Computed values

Q: What does r2SCAN+rVV10 give for the band of the antisymmetric C-H stretch of CH3 bonded to In (4 modes per cell) at the reacting site after the step Hf-O-H* + InMe3 → Hf-O-InMe2* + CH4 (earlier: HfCl4 binds at O-H and loses Cl as HCl, then H2O replaces the grafted group's Cl with OH, releasing HCl (three times)) on (101)-oriented alpha-cristobalite SiO2 with 4.9 Q3 Si-OH surface sites per nm² (1.6 nm² cell) (remark: such values missed their lab check in r2SCAN+rVV10; the product may have lower forms)?
A: The lowest harmonic frequency in the band is 3123 cm-1 and the upper end of the band's harmonic frequency range is 3134 cm-1.